Within r2SCAN, RhCu3Al4 in P4/mmm is found to have an E_f of -0.45 eV atom⁻¹.
Within rVV10, NbO2F in Cc is found to have an E_f of -3.00 eV atom⁻¹.
Within r2SCAN, ordered Cs0.5Rb1.5S in P-4m2 is found to have an E_f of -1.23 eV atom⁻¹.
RuRh4Ti5 in P4/mmm was studied in OFR2, where its E_f equals -0.74 eV atom⁻¹.
InGa5Sb6 in P31m was studied in PBEsol, where its E_f equals -0.10 eV atom⁻¹.
InZrCu4 in F-43m was studied in MS-PBEl, where its E_f equals -0.18 eV atom⁻¹.
ordered Co3Si0.5Ge0.5 in Fm-3m was studied in PET-OMat-S (machine-learned potential), where its E_f equals -0.15 eV atom⁻¹.
Within PBEsol, Zr5TaIr2 in P-4m2 is found to have an E_f of -0.44 eV atom⁻¹.
VW2TiSi8 in P4/mmm was studied in PET-OMat-S (machine-learned potential), where its E_f equals -0.37 eV atom⁻¹.
CuAu-type CuGaSe2 was studied in RPA@r2SCAN, where its E_f equals -0.61 eV atom⁻¹. In experiments on CuGaSe2 (I-42d), the formation enthalpy is -316.6 kJ/mol.
Within optB88-vdW, Hf2VS3Se3 in P3m1 (remark: doubtful: it includes the strain energy of another functional's geometry) is found to have an E_f of -1.27 eV atom⁻¹.
Sc3Zr in Cmmm was studied in PET-OMat-S (machine-learned potential), where its E_f equals 0.04 eV atom⁻¹.
ZrTa2Nb3 in P4/mmm was studied in revTPSS, where its E_f equals 0.04 eV atom⁻¹.
Within PBEsol, IrPS in P2_13 is found to have an E_f of -0.85 eV atom⁻¹.
CaF2 in P4_2/mnm was studied in PBEsol, where its E_f equals -3.90 eV atom⁻¹. When CaF2 (Fm-3m) is measured, the formation enthalpy is -1219.6 kJ/mol, or -4.2134 eV/atom.
Cd2Zn2STeSe2 in Amm2 was studied in PBEsol, where its E_f equals -0.55 eV atom⁻¹.
Within optB88-vdW, ordered Hf0.5Ti0.5Se2 in C2/c (remark: doubtful: it includes the strain energy of another functional's geometry) is found to have an E_f of -1.26 eV atom⁻¹.
ZrAu2 in I4/mmm was studied in BLYP, where its E_f equals -0.61 eV atom⁻¹.
Within PBEsol, HfSi3C4 in P-4m2 is found to have an E_f of -0.09 eV atom⁻¹.
Ti2CoPtNi2Zn2 in C222 was studied in PET-OMat-S (machine-learned potential), where its E_f equals -0.49 eV atom⁻¹.
Cd3Mg2S3Se2 in R3m was studied in PET-OMat-S (machine-learned potential), where its E_f equals -0.90 eV atom⁻¹.
RhPt in P4/mmm was studied in PBEsol, where its E_f equals -0.01 eV atom⁻¹.
BaMgH2O2At2 in Cm was studied in r2SCAN+rVV10 (remark: doubtful: it includes the strain energy of another functional's geometry), where its E_f equals -1.82 eV atom⁻¹.
WTiSi3C5 in P3m1 was studied in PBEsol, where its E_f equals 0.06 eV atom⁻¹.
TiV3In2C2 in P3m1 was studied in PBEsol, where its E_f equals -0.52 eV atom⁻¹.
In3PS3 in Cm was studied in optB86b-vdW (remark: doubtful: it includes the strain energy of another functional's geometry), where its E_f equals -0.49 eV atom⁻¹.
Within MS1, Cd2PbS2Te in P3m1 is found to have an E_f of -0.43 eV atom⁻¹.
Rh3Zn in P4/mmm was studied in r2SCAN, where its E_f equals -0.16 eV atom⁻¹.
ZnGaNO in Pca2_1 was studied in HSE06, where its E_f equals -1.05 eV atom⁻¹.
Within r2SCAN+SOC, Ti6GaSn2 in P-62m is found to have an E_f of -0.39 eV atom⁻¹.
Ti2TaAl3 in Cmmm was studied in r2SCAN, where its E_f equals -0.41 eV atom⁻¹.
BeZnGe2P2As2 in P1 was studied in r2SCAN, where its E_f equals -0.27 eV atom⁻¹.